Calculated properties

ωB97X-D3(BJ) run on gas-phase protolysis Ir(EtCp)(CO)2 + CH3OH → Ir(CH3O)(CO)2 + EtCpH, EtCpH: 1-ethylcyclopentadiene finished: newly formed Ir–O bond distance in product 1 = 1.88 Å, Mayer bond order (MBO) of the newly formed Ir–O bond in the first product = 0.92, first product's Hirshfeld charge on iridium = 0.15 e, length of the newly formed H–C bond in the second product = 1.11 Å, second-product Mayer bond order for the newly created H–C bond = 0.92
ωB97X-D3(BJ) run on Ir(acac)(CO)₂(g) + PH₃(g) → Ir(PH₂)(CO)₂(g) + Hacac(g), Hacac: acetylacetone (enol), acac: acetylacetonate finished: r(Ir–O) of the reacting bond in the first reactant = 2.04 Å, first-reactant Mayer bond order for the Ir–O bond that undergoes reaction = 0.94, atomic charge of Ir in the first reactant from Hirshfeld population analysis = 0.09 e, internuclear distance of the reacting H–P bond in the second reactant = 1.42 Å, H–P Mayer bond order in the second reactant (reacting bond) = 0.98
ωB97X-D3(BJ) run on gas-phase oxygen atom transfer (OAT) reaction of IrCl₃ with N₂O forming IrOCl₃ and N₂ finished: newly formed Ir–O bond distance in product 1 = 1.66 Å, Mayer bond order (MBO) of the newly formed Ir–O bond in the first product = 1.86, first product's Hirshfeld charge on iridium = 0.51 e